Simulation summary

| crystal | symmetry | case | theory | remark | result |
|---|---|---|---|---|---|
| Al(CH3)3(a) + RhCl3(a) → Al(CH3)3Cl(a) + RhCl2(a) on a Rh(111) surface | - | - | harmonic transition-state theory on RPBE//rev-vdW-DF2 | close to its periodic image, so may depend on the cell's size; only an estimate, as no saddle converged; further bonds break past the saddle | log10 of the forward rate constant in s⁻¹ (200 °C, per site at unit coverages) 1.3; log10 of the forward rate constant in s⁻¹ (300 °C, per site at unit coverages) 2.9; log10 of the forward rate constant in s⁻¹ (400 °C, per site at unit coverages) 4.1 |
| wurtzite CoO(0001) with 5.7 bridging OH per nm² (a model of cobalt's native oxide) | - | reaction BuSH → SBu* + H* (by S-H scission; BuSH = butanethiol), 1.40 nm² cell, gas at 10 Pa | transition-state theory on HSE06-D3(BJ)//r²SCAN+rVV10 | r2SCAN+rVV10 missed its lab check on sticking probabilities; a lower path may exist; an unconfirmed saddle; includes a rearrangement of the surface; with estimated vibrations | log10 of the rate constant of the reaction from the adsorbed state in s⁻¹ (250 °C) 10.4 |
| gas-phase dissociation VO(OiPr)⁺ → VO⁺ + OiPr | - | - | ωB97M-V//ωB97X-D3(BJ) | not checked against measurements; unsure, as CCSD(T) disagrees | dissociation energy at 0 K 3.66 eV |
| Mg2Ir5SiB2 | P4/mbm, No. 127 | r2SCAN-relaxed structure | r2SCAN meta-GGA | - | product ρλ of resistivity and mean free path (constant mean free path, along a) 35.2 ×10⁻¹⁶ Ω m²; product ρλ of resistivity and mean free path (constant mean free path, along c) 16.9 ×10⁻¹⁶ Ω m²; product ρλ of resistivity and mean free path (constant mean free path, from the conductivity's mean over directions) 25.9 ×10⁻¹⁶ Ω m² |
| amorphous InGaZnO4 of low density (5.24 g/cm³) | - | O atom (of a hydroxyl; neighbours In at 2.22 Å (which has 5 O), In at 2.25 Å (6 O), In at 2.30 Å (5 O); H at 0.969 Å; 0.97 Å from the defect) at interstitial H (charge +1; as a hydroxyl; nearest metals In at 2.6 Å, In at 2.7 Å, In at 2.7 Å, Zn at 2.7 Å and Zn at 3.6 Å), 1 eV broadening, energy scale calibrated to ZnO's measured peak | r²SCAN with half a core hole | such values missed their lab check; a learned potential made the glass | onset of the O K-edge absorption (where the cross-section reaches 0.25 Mb) 533.60 eV; centroid of the O K-edge absorption (over 528 to 548 eV) 539.92 eV; peak energy of the O K-edge absorption (1st of 3 peaks) 536.8 eV; peak energy of the O K-edge absorption (2nd of 3 peaks) 539.9 eV; peak energy of the O K-edge absorption (3rd of 3 peaks) 545.2 eV |
| rearranged form of bare β-Si3N4(0001), after replacing 5.3 N per nm² by 3 F each | - | removal of one surface atom as SiF4(g), 1.50 nm² cell | RPBE//r²SCAN+rVV10 | not checked against measurements; a rebuilt layer, which a real surface needn't reach; an upper bound | removal energy (at the easiest site found, with any ligands taken from the surface) 0.58 eV |
| HfO2 (polar orthorhombic Pca2₁) doped with Nd on 6.25% of the cation sublattice and charge-balanced by vacancies on 1.56% of O sites | - | no applied stress, one quasirandom Hf30Nd2O63 supercell, single-domain homogeneous reversal, Pbcm-mediated, O crossing from one side of the cation planes to the other | r²SCAN+rVV10 | 4f levels left out | volume per cation site (at the transition state) 33.00 Å³; calculated band gap (at the transition state) 3.9 eV |
| gas-phase ligand exchange Pt(MeCp)(CH3)3 + Al(CH3)2Cl → Pt(MeCp)(CH3)2Cl + Al(CH3)3 | - | - | transition-state theory with Eckart tunneling on PW6B95-D3(BJ)//ωB97X-D3(BJ) | not checked against measurements | log10 of the rate constant in cm³ molecule⁻¹ s⁻¹ (100 °C, high-pressure limit) -26.9; log10 of the rate constant in cm³ molecule⁻¹ s⁻¹ (200 °C, high-pressure limit) -24.6; log10 of the rate constant in cm³ molecule⁻¹ s⁻¹ (300 °C, high-pressure limit) -23.0; log10 of the rate constant in cm³ molecule⁻¹ s⁻¹ (400 °C, high-pressure limit) -21.9 |